Crystal	System	Theory	Remark	Result
low-density amorphous InGaZnO4 (5.53 g/cm³)	O atom (bonded to 1 In and 2 Ga; 2.74 Å from the defect) at interstitial H (charge -1; as a hydroxyl; nearest metals Ga at 2.3 Å, Ga at 2.4 Å, Ga at 3.0 Å, Ga at 3.0 Å and Ga at 3.1 Å)	LAK on r2SCAN geometries	such values missed their lab check; a learned potential made the glass; metals trap two of the electrons, and in HSE06 such forms are almost never as stable as charge +1; includes a lasting rearrangement of the glass	¹⁷O C_Q 4.91 MHz
antiferrodistortive strontium titanium trioxide	point defect Mg_Ti, charge -1, spin 1/2, about C1 symmetry, nucleus: Ti with 6 O at 1.87 to 2.08 Å, 1.95 Å from the atom with the most spin	DD-PBE0 on HSE06 geometries	this charge is never the stable one; some of the distortion may be the host's own	isotropic HFCC of titanium-47 4.17 MHz; axial component of the ⁴⁷Ti hyperfine tensor, (A∥ − a_iso)/2 -0.20 MHz; ⁴⁷Ti quadrupolar coupling constant 22.4 MHz; Voronoi spin population of the atom -0.035 electrons
gas-phase dissociative electron attachment e⁻ + SbMe2(NCO) → SbMe(NCO)⁻ + CH3	-	PBE0-D3(BJ)//ωB97X-D3(BJ)	not checked against measurements	thermodynamic energy threshold E_thr at 0 K 1.04 eV
the reaction PtF6(g) + 5/2 SiH2Cl2(g) → PtSi(s) + 3/2 SiF4(g) + 5 HCl(g)	-	ωB97M(2) with measured sublimation enthalpies and rev-vdW-DF2's formation energy of the solid	the same calculation in ωB97M-V missed its lab check	reaction enthalpy at 298 K -16.36 eV
a-InGaZnO (In:Ga:Zn = 10:1:1)	Zn atom (bonded to 4 O at 1.89 to 1.98 Å), defect-free, melt-quenched sample 3	r2SCAN with semicore states	such values missed their lab check; a learned potential made the glass	⁶⁷Zn quadrupolar coupling constant C_Q -15.3 MHz
bare Co(0001)	reaction Ru(C6H6)(chd) → Ru(chd)* + C6H6* (Ru(C6H6)(chd) = (benzene)(1,3-cyclohexadiene)ruthenium), 0.84 nm² cell, gas at 10 Pa	transition-state theory on rev-vdW-DF2//r2SCAN+rVV10	this method missed its lab check on sticking probabilities; a higher saddle may lie on the way; crowded by its periodic images; the adsorbed molecule has a nearly broken bond; the product can fall back, so it assumes a further step that takes 1 s; the saddle may be that of another motion	log10 of the net rate per site in s⁻¹ at 150 °C, for this reaction in the absence of competing ones 4.1; log10 of the net rate per site in s⁻¹ at 250 °C, for this reaction in the absence of competing ones 3.8; log10 of the net rate per site in s⁻¹ at 350 °C, for this reaction in the absence of competing ones 3.4; log10 of the net rate per site in s⁻¹ at 450 °C, for this reaction in the absence of competing ones 2.8
TaCl4(ads) → TaCl3(ads) + Cl(ads) on ε-TaN(10-11) (N termination)	-	rev-vdW-DF2	this method missed its lab check	forward barrier Ea,fwd, referenced to the adsorbed reactant 0.19 eV
pristine (-111) facet of m-ZrO2	surface O atom (bonded to 2 Zr, and to Si of the adsorbate; 0.1 Å above the adsorbate-free surface's top heavy atom) beside reacted SiF4 (split into F3Si (on O and Zr) and F (on Zr)), at a coverage of 0.75/nm²	r2SCAN ΔSCF on r2SCAN+rVV10 geometries	its lab check passed, but had no case like this; other products may be lower	O 1s core-level binding energy (CLBE, from the surface's pre-adsorption vacuum level, aligned to one measured peak) 537.04 eV; ΔEB(O 1s) relative to the substrate line 1.89 eV; O 1s core-level shift excluding final-state screening, relative to the same line of the substrate 0.77 eV; O 1s core-level shift from the substrate line (final-state part only) 1.12 eV
surface dissociation step CH3CHCH2* + * → CH2CHCH2* + H* on Al/Co-terminated CoAl(110)	-	rev-vdW-DF2	-	C-H bond length in the transition state (breaking bond) 1.46 Å; transition-state imaginary-mode wavenumber with immobile slab atoms, sign dropped 843 1/cm; q_ads(TS), net Bader charge -0.53 e; ZPE correction to Ea,fwd -0.11 eV
a-InGaZnO (In:Ga:Zn = 1:2:1)	In atom (bonded to 6 O at 2.11 to 2.37 Å), defect-free, melt-quenched sample 4	LAK on r2SCAN geometries	such values missed their lab check, which had only other elements; a learned potential made the glass	indium-115 quadrupolar coupling C_Q 119 MHz
one N atom replacing one O atom in amorphous Ga-Zn oxide (Ga:Zn atomic ratio 5:1)	in place of an O atom that had two Ga neighbors at 1.84 and 1.86 Å and one Zn neighbor at 2.03 Å	HSE06 (relaxed in HSE06)	a learned potential made the glass; not checked against measurements, and a related check on crystals missed; the RPA puts such levels lower in energy; one site in one model	transition level ε(+/-) measured down from the CBM 1.74 eV
Mg+Nb co-substituted rocksalt GaN (cation-site fractions: 8.33% Mg, 4.17% Nb)	σ = 0, single SQS configuration, Ga42Mg4Nb2N48	r2SCAN+rVV10	-	effective coordination number of gallium 5.9; average bond length of Ga 2.106 Å; effective coordination number of niobium 5.7; average bond length of Nb 2.088 Å; effective coordination number of magnesium 6.0; average bond length of Mg 2.185 Å